According to LDA, the (100) FeSb2O6 surface (P4_2/mnm, tetragonal) (slab thickness = 4.7 Å) (remark: doubtful: it includes the strain energy of another functional's geometry) has a surface energy σ of 1.3 J m⁻². At the PBEsol level, Ba substituting for Cs in Cs2ThBr5I (I4mm) (1 in 8) shows a total spin moment m_s of the cell of 1 Bohr magnetons and a largest atomic spin magnetic moment of 0.182 Bohr magnetons. At the MACE-MPA-0 (machine-learned potential) level, Mg2Cd3SeTe4 (R3m) shows a formation enthalpy of -0.7 eV/atom. According to PBEsol, a slab cut parallel to the (100) plane of Ta-Mo compound Ta4Mo (~11 Å thick ({210} of the parent cubic lattice), outermost Ta replaced by Zr) has a work function of 3.6 eV.